Simulation summary

Task: estimate the optB88-vdW result for KInMo$_{2}$O$_{8}$ (P-3m1) (remark: doubtful).
Answer: directionally averaged hole effective mass (harmonic mean) 2.955 mₑ

Q: What does HSE06+D3 give for SbN9 (R-3) (remark: doubtful)?
A: The directionally averaged hole effective mass (harmonic mean) is 1.522 mₑ.

Q: What does TASK give for Rb$_{2}$LiRhF$_{6}$ (Fm-3m) (remark: doubtful)?
A: The directionally averaged hole effective mass (harmonic mean) is 7.703 mₑ.

Q: What does mBJ give for Cu$_{4}$CdSi$_{2}$S$_{7}$ (C2) (remark: doubtful)?
A: The directionally averaged hole effective mass (harmonic mean) is 1.054 mₑ.

Q: What does MN15-L give for CaB$_{2}$Se$_{4}$ (I4/m)?
A: The directionally averaged hole effective mass (harmonic mean) is 0.817 mₑ.

Task: estimate the PBEsol result for Sr$_{2}$BiSbO$_{4}$BrCl (Pm).
Answer: directionally averaged hole effective mass (harmonic mean) 1.423 mₑ

Q: What does optPBE-vdW give for orthorhombic ordered CdSe0.25S0.25Te0.5 (#39)?
A: The directionally averaged hole effective mass (harmonic mean) is 0.161 mₑ, the G$_{VRH}$ is 13.29 GPa, the aggregate Young's modulus Y (VRH) is 35.98 GPa, the Poisson's ratio (Hill) is 0.353 and the aggregate compressional wave velocity V$_{P}$ is 3.338 km s⁻¹.

Q: What does PBEsol give for GaInO$_{3}$ (R3m)?
A: The directionally averaged hole effective mass (harmonic mean) is 2.267 mₑ.